Formula & System & Functional & Remark & Result \\
\hline
amorphous SiO2 surface with an OH density of 4.1 nm⁻² & reaction O-H* + Cu(dmap)2 → O-Cu(dmap)* + Hdmap (Cu(dmap)2 = bis(1-dimethylamino-2-propoxo)copper), 1.45 nm² cell, gas at 10 Pa & transition-state theory on HSE06-D3(BJ)//r²SCAN+rVV10 & not checked against measurements; one patch of a glass that a learned potential made; the slab has a lower form & k_B T² d ln k_des/dT for the gaseous product at 250 °C 0.90 eV; log10 k in s⁻¹ for the product desorption step at 250 °C 10.5 \\
amorphous HfO2 with 6.7 OH per nm² & reaction C2H5S* + H2O → EtSH + OH* at a full inhibitor layer of ethanethiol (bound by EtSH + OH* → C2H5S* + H2O; 3.3 per nm²), 1.19 nm² cell & r²SCAN+rVV10 & one patch of a glass that a learned potential made; the reference surface relaxed to a lower form & d_O-Hf (new bond, product state) 2.40 Å \\
pristine Cu(111) & hydridodimethylaluminium adsorbed on a full inhibitor layer of aniline (bound by aniline → C6H6N* + ½ H2; 5.4 per nm²), 1.48 nm² cell & rev-vdW-DF2//r²SCAN+rVV10 & not checked against measurements & E_ads of the molecule (negative = bound) -0.36 eV \\
pristine W(110) & tetrakis(dimethylamido)hafnium adsorbed on a full inhibitor layer of diethyl disulfide (bound by Et2S2 → 2 C2H5S*; 2.7 per nm²), 1.48 nm² cell & r²SCAN+rVV10 & not checked against measurements & E_ads of the molecule (negative = bound) -0.73 eV \\
bare Ru(0001) & bis(cyclopentadienyl)nickel adsorbed on a full inhibitor layer of (dimethylamino)trimethylsilane (bound by SiMe3(NMe2) → SiC5H14N* + ½ H2; 1.9 per nm²), less one molecule per cell,, 1.57 nm² cell & r²SCAN+rVV10 & not checked against measurements & E_ads of the molecule (negative = bound) -3.59 eV \\
clean (100) surface of TiN & MoO2Cl2 adsorbed on a full inhibitor layer of butanoic acid (bound by nPrCOOH → C4H7O2* + ½ H2; 5.6 per nm²), 1.78 nm² cell, gas at 10 Pa & transition-state theory on rev-vdW-DF2//r²SCAN+rVV10 & not checked against measurements; the adsorbed precursor is ionized, so this holds only at about one per cell; with estimated vibrations & lg θ_eq for molecular adsorption at 400 °C, with no reactions considered -8.9 \\